First-principles data

Compound; Case; Theory; Remark; IAO partial charge on O in the ground state [e]
Al2O3/Al0.25Ga0.75N(0001) interface; "O atom (bonded to 2 Al at 1.71 to 1.72 Å with an angle of 137°; 5.1 Å from the defect's centre; 1.5 Å into the amorphous Al2O3 from the interface at the N face (000-1) of Al0.25Ga0.75N) at an O vacancy (charge 0; 1.1 Å into the amorphous Al2O3 from the interface at the N face (000-1) of Al0.25Ga0.75N) in a stack"; HSE; "one small model of the interface; the glass has partly ordered; atoms move off their sites"; -0.95
a-Al2O3/β-Ga2O3(-201); "O atom (bonded to 4 Al at 1.78 to 2.10 Å; 3.2 Å into the amorphous Al2O3 from the interface) in a stack"; HSE; "one small model of the interface; the glass has partly ordered"; -0.87
a-HfO2-coated WS2 monolayer; "O atom (bonded to 4 Hf at 2.11 to 2.43 Å; 3.1 Å into the amorphous HfO2 from the interface) in a stack"; HSE06 on HSE06+D3(BJ) geometries; one small model of the interface; -0.81
all-amorphous Al2O3-on-InGaZnO4 stack; "O atom (bonded to 1 H at 0.97 Å, 1 Al at 1.94 Å and 1 Ga at 1.95 Å; bonded to the added H; 0.8 Å into the amorphous InGaZnO4 from the interface) at a Ga vacancy with added 2 H (charge +1; 2.0 Å into the amorphous InGaZnO4 from the interface) in a stack"; HSE; "one small model of the interface; includes a wider rearrangement of the stack; a lower structure may be missing"; -0.78
all-amorphous HfO2-on-SiO2 stack; "O atom (bonded to 2 Si at 1.63 Å with an angle of 129°; 6.0 Å into the amorphous SiO2 from the interface) in a stack"; HSE; one small model of the interface; -0.93
Si(001)–SiO2 interface; "added O atom (bonded to 1 H at 0.96 Å and 1 Si at 1.64 Å with an angle of 119°; 0.6 Å into the amorphous SiO2 from the interface) at a Si dangling bond (backed by three Si, a model of the Pb1 centre) with added OH (charge 0; 0.5 Å into the amorphous SiO2 from the interface) in a stack"; HSE; one small model of the interface; -0.83
In-terminated InP(001) capped with Al2O3; "O atom (bonded to 1 Al at 1.75 Å and 2 In at 2.05 to 2.09 Å; 0.3 Å into the InP from the interface) in a stack"; HSE; one small model of the interface; -0.88
SiO2 on the polar faces of GaN; "O atom (bonded to 1 Si at 1.64 Å and 2 Ga at 1.94 to 2.10 Å; 0.6 Å into the amorphous SiO2 from the interface at the Ga face (0001) of GaN) in a stack"; HSE; one small model of the interface; -0.81
SiO2 on Si0.75Ge0.25(110) strained to Si; "O atom (bonded to 2 Si at 1.62 to 1.69 Å with an angle of 126°; 3.2 Å from the defect's centre; 0.9 Å into the amorphous SiO2 from the interface) at a Si dangling bond (backed by two Si and one Ge) (charge -1; 0.6 Å into the Si0.75Ge0.25 from the interface) in a stack"; HSE; one small model of the interface; -0.90
As-terminated GaAs(001) capped with Al2O3; "O atom (bonded to 3 Al at 1.78 to 1.93 Å; 2.6 Å into the amorphous Al2O3 from the interface) in a stack"; HSE; one small model of the interface; -0.90
HfO2/SiO2 on Si(110); "O atom (bonded to 1 Si at 1.61 Å and 1 Hf at 1.96 Å with an angle of 133°; 0.8 Å into the amorphous SiO2 from the SiO2/HfO2 interface nearest the channel's lower face) in a stack"; HSE; one small model of the interface; -0.85
SiO2/4H-SiC stack with (0001) and (000-1) interfaces; "O atom (bonded to 2 Si at 1.63 to 1.64 Å with an angle of 148°; 5.5 Å into the amorphous SiO2 from the interface at the Si face (0001) of 4H-SiC) in a stack"; HSE; one small model of the interface; -0.92
all-amorphous HfO2-on-In2O3 stack; "O atom (bonded to 2 In at 2.19 to 2.22 Å and 2 Hf at 2.28 to 2.35 Å; 0.3 Å into the amorphous In2O3 from the interface) in a stack"; HSE; one small model of the interface; -0.85
orthorhombic-phase (100) Hf0.5Zr0.5O2 on top of a-Al2O3; "O atom (bonded to 2 Al at 1.77 to 1.94 Å, 1 Zr at 2.13 Å and 1 Hf at 2.33 Å; 0.1 Å into the amorphous Al2O3 from the interface) in a stack"; HSE; "one small model of the interface; the alloy is an ordered stand-in"; -0.85
all-amorphous Al2O3-on-In3GaZn2O8 stack; "O atom (bonded to 1 H at 1.00 Å, 1 Ga at 1.87 Å and 1 Zn at 1.97 Å; bonded to the added H; 2.5 Å into the amorphous In3GaZn2O8 from the interface) at an O vacancy with added 2 H (charge +4; 0.3 Å into the amorphous In3GaZn2O8 from the interface) in a stack"; HSE; "one small model of the interface; includes a wider rearrangement of the stack; the passivant doesn't stay bonded at the defect; a lower structure may be missing"; -0.90
a-SiO2/β-Ga2O3(-201); "O atom (bonded to 1 Si at 1.66 Å and 3 Ga at 2.21 to 2.27 Å; 1.0 Å into the β-Ga2O3 from the interface) in a stack"; HSE; one small model of the interface; -0.82
all-amorphous HfO2-on-InGa3Zn2O8 stack; "O atom (bonded to 2 Ga at 1.93 to 2.00 Å, 1 Zn at 1.97 Å and 1 In at 2.36 Å; 2.4 Å from the defect's centre; 4.7 Å into the amorphous InGa3Zn2O8 from the interface) at an O vacancy (charge 0; 4.1 Å into the amorphous InGa3Zn2O8 from the interface) in a stack"; HSE; "one small model of the interface; includes a wider rearrangement of the stack"; -0.89
SiO2 on Si3N4; "O atom (bonded to 2 Si at 1.67 Å and 1 Na at 2.37 Å; bonded to the added Na; 4.3 Å into the amorphous SiO2 from the interface) at interstitial Na (charge +1; 2.9 Å into the amorphous SiO2 from the interface) in a stack"; HSE; one small model of the interface; -0.95
amorphous Al2O3 on ZnO(11-20); "O atom (bonded to 3 Al at 1.82 to 1.89 Å; 1.9 Å into the amorphous Al2O3 from the interface) in a stack"; HSE; one small model of the interface; -0.91
HfO2/GaN(0001) interface; "O atom (bonded to 3 Hf at 2.04 to 2.16 Å; 5.2 Å into the amorphous HfO2 from the interface at the N face (000-1) of GaN) in a stack"; HSE; one small model of the interface; -0.77
monoclinic ZrO2(001) on amorphous SiO2; "O atom (bonded to 1 Si at 1.60 Å and 1 Zr at 2.01 Å with an angle of 147°; 1.3 Å into the amorphous SiO2 from the interface) in a stack"; HSE; one small model of the interface; -0.86
all-amorphous Al2O3-on-SiO2 stack; "O atom (bonded to 2 Al at 1.69 to 1.70 Å with an angle of 129°; 1.2 Å into the amorphous Al2O3 from the interface) in a stack"; HSE; one small model of the interface; -0.94
all-amorphous SiO2-on-InGaZnO4 stack; "O atom (bonded to 1 Si at 1.58 Å and 1 In at 1.98 Å with an angle of 141°; 2.1 Å into the amorphous SiO2 from the interface) in a stack"; HSE; one small model of the interface; -0.91
ZrO2/SiO2 on Si(001); "O atom (bonded to 2 Si at 1.63 Å with an angle of 135°; 2.9 Å into the amorphous SiO2 from the Si/SiO2 interface at the channel's upper face) in a stack"; HSE; one small model of the interface; -0.92